First-principles data

bare β-Si3N4(10-10), recoil ejection of N from the surface, kick along the outward normal to the N atom, which has 3 N-Si bonds to the surface and lies 0.02 Å below the highest atom, 1.32 nm² cell at 0 K | r²SCAN molecular dynamics (remark: not checked against measurements; from the kinematics of one elastic head-on hit from behind, so not a sputtering threshold) | lowest helium-ion bombardment energy capable of producing the threshold recoil: 18.9 eV | lowest neon-ion bombardment energy capable of producing the threshold recoil: 13.5 eV | lowest argon-ion bombardment energy capable of producing the threshold recoil: 17.0 eV | lowest krypton-ion bombardment energy capable of producing the threshold recoil: 26.6 eV | lowest xenon-ion bombardment energy capable of producing the threshold recoil: 37.4 eV | threshold electron energy for knock-on ejection: 77.4 keV